First-principles data

Task: estimate the hybrid DFT (HSE06) result for GaAl4N5 (Imm2) (uniaxially strained by +0.5% along [100]).
Answer: calculated Eg (direct) 4.443 eV

Task: estimate the PBEsol+D3(BJ) result for Zn2SnSiN4 (I-4) (-1% biaxial strain in the (001) plane).
Answer: calculated Eg (direct) 1.557 eV

Q: What does DD-r²SCANH give for KN3 (R-3m)?
A: The calculated Eg (direct) is 8.055 eV.

Q: What does hybrid DFT (HSE06) give for Sn2Zn2S3Se (P3m1)?
A: The calculated Eg (direct) is 1.496 eV.

Task: estimate the hybrid DFT (HSE06) result for 2H-YCuO2 (+1% equibiaxial strain in (0001)).
Answer: calculated Eg (direct) 4.025 eV

Q: What does GW (G0W0@HSE06) give for B2PAs (I-42d)?
A: The calculated Eg (direct) is 2.245 eV.

Task: estimate the optPBE-vdW result for HfTi2S6 (P-31m).
Answer: calculated Eg (direct) 0.765 eV

Task: estimate the MGGAC result for SrLaNS (R3m) (with the lattice vectors of CaLaNS).
Answer: calculated Eg (direct) 1.986 eV

Q: What does HSEsol+SOC give for Mg2Bi3As (C2) (with the lattice vectors of Mg2Sb3As)?
A: The calculated Eg (direct) is 0.276 eV.

Task: estimate the DFT (r2SCAN) result for LiNO3 (R32).
Answer: calculated Eg (direct) 3.925 eV

Q: What does ωB97X give for Pb2HgSn3Se6 (C2/m) (uniaxially strained by -1% along [010])?
A: The calculated Eg (direct) is 4.909 eV.

Task: estimate the hybrid DFT (HSE06) result for Cu2ZnSnS3Se (P1).
Answer: calculated Eg (direct) 1.288 eV